Simulation summary

crystal	space group	method	arithmetic mean of the Voigt and Reuss shear moduli [GPa]	Hill Young's modulus EH [GPa]	isotropic Poisson ratio (VRH)	isotropic aggregate VP [km s⁻¹]	isotropic aggregate VS [km s⁻¹]	θD from elastic constants [K]
ScBiSe3	P21/m	SevenNet-l3i5 (machine-learned potential)	13.48	35.26	0.308	2.943	1.550	167.8